First-principles data

r2SCAN+SOC predicts that CaLiAuAl [Cmc21] has an E_form of -0.59 eV per atom.
SevenNet-0 (machine-learned potential) gives rhombohedral CdB2SiO6 [No. 148] an E_form of -2.23 eV per atom.
DFT (r2SCAN) gives orthorhombic GaAl3P3Sb [No. 38] an E_form of -0.50 eV per atom.
optB88-vdW predicts that tetragonal VMnZn [No. 107] has an E_form of -0.08 eV per atom.
MACE-MPA-0 (machine-learned potential) predicts that tetragonal LaLuScMg3 [No. 139] has an E_form of -0.05 eV per atom.
OFR2 gives Ba5SSe4 [Immm] an E_form of -2.23 eV per atom.
DFT (r2SCAN) predicts that orthorhombic TaNb2Cu6In3 [No. 65] has an E_form of 0.06 eV per atom.
PET-MAD-S 1.6 (machine-learned potential) predicts that trigonal KSnGaF6 [No. 149] has an E_form of -2.73 eV per atom.